{"compound": "Y3PtAg2", "space_group": "P4/mmm, #123", "method": "BEEF-vdW", "volume [Å3/atom]": 23.5}
{"compound": "TaTiGe2Si2", "space_group": "C2, #5", "method": "PET-OMAD-S (machine-learned potential)", "ΔEf [eV/atom]": -0.51}
{"compound": "Mg2NiN2", "space_group": "C2/m, #12", "system": "-1.5% (001) biaxial strain", "method": "PET-MAD-S 1.6 (machine-learned potential)", "lowest q = 0 optical phonon frequency ν_opt (minus sign if imaginary) [1/cm]": 137.7}
{"compound": "ordered Cs0.5K0.5MgSb0.25As0.75", "space_group": "I4mm, #107", "system": "-0.75% (001) biaxial strain", "method": "HSE", "remark": "without LO-TO splitting", "maximum zone-center phonon frequency (no LO-TO splitting) [1/cm]": 316}
{"compound": "TaW5Ti2", "space_group": "I4/mmm, #139", "method": "GGA-PBEsol", "lowest q = 0 optical phonon frequency ν_opt (minus sign if imaginary) [1/cm]": 125.4, "phonon contribution to the basal-plane electrical resistivity at 300 K [μΩ-cm]": 11.05, "phonon contribution to the c-axis resistivity at 300 K [μΩ-cm]": 10.99, "electron-phonon mass enhancement parameter λ": 0.577, "electron mean free path at 300 K [nm]": 5.673}
{"compound": "AgMn2TlTe4", "space_group": "I-42m, #121", "method": "HSE", "lowest q = 0 optical phonon frequency ν_opt (minus sign if imaginary) [1/cm]": 38.12}
{"compound": "SiWCN", "space_group": "P3m1, #156", "method": "HSE", "remark": "doubtful: it includes the strain energy of another functional's geometry", "ΔEf [eV/atom]": 0.01}
{"compound": "YGaO2S", "space_group": "P4mm", "method": "GGA-PBEsol", "Debye characteristic temperature from elastic data [K]": 455.7}
{"compound": "ScNbO4", "space_group": "C2/m, #12", "system": "+2.4% (001) biaxial strain", "method": "GGA-PBEsol", "remark": "without LO-TO splitting", "maximum zone-center phonon frequency (no LO-TO splitting) [1/cm]": 842}
{"compound": "LuRu3B2", "space_group": "P6/mmm, #191", "method": "GGA-PBEsol", "density of states within about 0.2 eV of the Fermi energy [states/eV per atom]": 0.599, "Drude ħω_p (rms average over x, y and z) [eV]": 4.492, "ωp (basal plane) [eV]": 3.834, "ħω_p,c [eV]": 5.580, "⟨ρλ⟩ (orientational average) [10⁻¹⁶ Ω m²]": 11.43, "in-plane ρλ product [10⁻¹⁶ Ω m²]": 13.68}
{"compound": "ordered Hg0.25Cd0.75S0.5Te0.5", "space_group": "P3m1, #156", "method": "r²SCAN", "remark": "without LO-TO splitting", "maximum zone-center phonon frequency (no LO-TO splitting) [1/cm]": 274}
{"compound": "Mg3BN3", "space_group": "P4/mmm, #123", "method": "optB88-vdW", "elastic stiffness coefficient c33 [GPa]": 260.6, "elastic stiffness coefficient c44 [GPa]": 28.09, "ν_VRH": 0.286, "polycrystalline longitudinal sound velocity [km s⁻¹]": 8.249, "polycrystalline shear wave velocity [km s⁻¹]": 4.514, "Debye characteristic temperature from elastic data [K]": 673.9}
{"compound": "Ag3TaS3Te", "space_group": "R3m, #160", "method": "PET-MAD-S 1.6 (machine-learned potential)", "ΔEf [eV/atom]": -0.52}
{"compound": "Cu2HgSnSe3Te", "space_group": "Cm, #8", "system": "-1.5% (010) biaxial strain", "method": "HSE", "volume [Å3/atom]": 25.8}
{"compound": "FeSi", "space_group": "Pm-3m, #221", "method": "rev-vdW-DF2", "volume [Å3/atom]": 10.4}
{"compound": "Au2MnZrSe4", "space_group": "Fmm2, #42", "method": "GGA-PBEsol", "reciprocal of the direction-averaged inverse hole effective mass [m₀]": 0.703, "highest zone-center phonon frequency of the computed cell [1/cm]": 253.2, "maximum local spin moment [μB]": 4.074}
{"compound": "FeAuF6", "space_group": "R-3, #148", "method": "r²SCAN", "remark": "doubtful: two programs disagree under PBEsol", "lattice parameter a [Å]": 5.180}
{"compound": "δ′-Ti2N", "space_group": "I41/amd", "system": "+1% biaxial strain in the (001) plane", "method": "r²SCAN", "lattice parameter a [Å]": 4.170, "lattice constant c [Å]": 8.801, "theoretical density [g/cm³]": 4.763, "average nearest-neighbour interatomic distance [Å]": 2.039, "shortest bond length from N to its first coordination sphere [Å]": 2.039, "maximum first-shell bond length around nitrogen [Å]": 2.091, "measured": "unstrained Ti2N (P42/mnm): density = 4.91 g/cm³ (X-ray density); unstrained Ti2N (α, tetragonal, I41/amd): a = 4.14, c = 8.805 Å"}
{"compound": "MnP-type PdSi", "space_group": "Pnma", "method": "r²SCAN", "lowest q = 0 optical phonon frequency ν_opt (minus sign if imaginary) [1/cm]": 87.94}
{"compound": "Rb2PtSe2", "space_group": "Immm", "method": "HSE", "calculated band gap Eg [eV]": 2.05}
{"compound": "CsHO", "space_group": "Cmc2_1, #36", "system": "+3% (001) biaxial strain, out-of-plane dimension fixed", "method": "GW (G0W0@PBE)", "calculated Eg^dir [eV]": 5.716}
{"compound": "Ta2CO", "space_group": "P3m1, #156", "method": "r²SCAN", "ΔEf [eV/atom]": -0.95}
{"compound": "ordered Ta0.5Nb1.5Se", "space_group": "P4mm, #99", "system": "-1.5% (001) biaxial strain", "method": "HSE06+D3(BJ)", "calculated band gap Eg [eV]": 0.00}
{"compound": "ordered In2Sb0.5P0.5Bi", "space_group": "I-4, #82", "method": "DFT-LDA", "modulus of rigidity (Hill average) [GPa]": 21.42, "E_Hill [GPa]": 55.86, "highest zone-center phonon frequency of the computed cell [1/cm]": 299.4, "alloy formation enthalpy from the I-42d parent compounds In2SbBi and In2PBi [meV per atom]": 6.877, "ν_VRH": 0.304, "polycrystalline longitudinal sound velocity [km s⁻¹]": 3.402}